| formula | symmetry | functional | result |
|---|---|---|---|
| SrAg2NiF6 | P21/c | r²SCAN+U | electron effective mass for density of states calculations 0.38 m₀; effective DOS Nc (T = 300 K) 5.9e+18 per cm³; separation between the lowest conduction band and the next one of the same spin 1.90 eV; opposite-spin CB edge relative to the overall CB minimum 0.03 eV; hole effective mass 13 m₀; hole density-of-states effective mass 10 m₀ |
| Mg3CuZn8 | R3m, rhombohedral | r2SCAN meta-GGA | reflectance at 450 nm 78 %; reflectance at 550 nm 78 %; reflectance at 633 nm 75 %; reflectance at 650 nm 74 % |
| Sr2PtSn3 | Fmmm | r2SCAN meta-GGA | ħω_p (intraband, unscreened) 2.98 eV; minimum unscreened plasma energy over polarizations 2.20 eV; lowest bulk plasmon energy 11.75 eV; fraction of incident sunlight absorbed by an opaque specimen 54 %; visible light transmittance of a 10 nm film 32 %; spectral extent of optical hyperbolicity 0.00 eV |
| Na6OCl4 | R-3c, rhombohedral | r2SCAN meta-GGA | volume per atom 21 A^3/atom |